DFT results

Ga2Sb2Te5Se (space group Cm) by LDA (remark: doubtful: it includes the strain energy of another functional's geometry) => formation energy -0.17 eV per atom
Ni1 Ta2 W1 (space group P4/mmm) by r²SCAN (remark: without LO-TO splitting) => highest zone-center phonon frequency 205 cm⁻¹
tetragonal SnTiO₃ by PBEsol => highest zone-centre vibration of the computed cell 838.0 cm⁻¹
Al3 Pb1 (space group Pm3̄m) by PBEsol => volume 20.7 Å³ per atom